Ti2In5/germanium(001) interface
functional: r2SCAN with HSE06 band edges
remark: this method failed its lab check
electron Schottky barrier: 0.43 eV
hole Schottky barrier: 0.22 eV

crystalline Ir on amorphous HfO2 with 7 O/nm² between them
functional: r²SCAN
remark: a learned potential made the glass
metal work function after separation from the dielectric: 6.470 eV
unrelaxed work of separation: 1.461 J/m²